Calculated properties

Q: What does PET-OMat, anharmonic (SCPH), static frequency at 300 K, on a structure that the potential relaxed and DFT didn't give for orthorhombic Ni₆Pd₈In in Fmmm (temperature: 300)?
A: The static frequency of the lowest Γ-point optical phonon at room temperature from SCPH with a machine-learned potential is 88 1/cm.

Task: estimate the PET-MAD, anharmonic (SCPH), static frequency at 300 K, on a structure that the potential relaxed and DFT didn't result for rhombohedral AgInS₂ in R3̄m (temperature: 300).
Answer: static frequency of the lowest Γ-point optical phonon at room temperature from SCPH with a machine-learned potential 59 1/cm

Q: What does PET-MAD, anharmonic (SCPH), static frequency at 300 K, on a structure that the potential relaxed and DFT didn't give for triclinic YB₃O₆ in P1̄ (temperature: 300)?
A: The static frequency of the lowest Γ-point optical phonon at room temperature from SCPH with a machine-learned potential is 60 1/cm.